First-principles data

compound & symmetry & system & functional & remark & result \\
\hline
(10$\bar{2}$) MgBe$_2$(PO$_4$)$_2$ surface & C2/c, #15 & - & r2SCAN meta-GGA & - & surface energy σ 0.60 J/m2 \\
(321) SrAu$_4$Zn$_2$ surface & I4/mmm, #139 & - & r2SCAN meta-GGA & - & surface energy σ 0.76 J/m2 \\
PbSnI$_6$ & P$\bar{3}$m1, #164 & - & GLLB-SC & - & theoretical offset of the lowest direct bandgap above the fundamental bandgap with the GLLB-SC functional 0.01 eV \\
Li8Sr & I4/mmm & (211) surface & r2SCAN meta-GGA & - & WF 2.91 eV \\
Pr$_3$VO$_7$ & P6$_3$, #173 & Ca incorporated on the Pr sublattice & r²SCAN, against HSE06's band edges & 4f levels left out & E$_A$ − E$_V$ 1.04 eV; distance of the deepest charge transition level from the closer band edge 1.04 eV \\
Li$_2$Pd$_2$In & R$\bar{3}$m, #166 & - & r²SCAN+rVV10 & - & ΔE$_f$ -0.49 eV/atom \\
CsRbSc4Hf4N10 & P2/m & - & r2SCAN meta-GGA & - & K$_0$ 161 GPa \\
(010) Ra(NO$_3$)$_2$ surface & P$\bar{1}$, #2 & - & r²SCAN+rVV10 & - & surface energy σ 0.25 J/m2 \\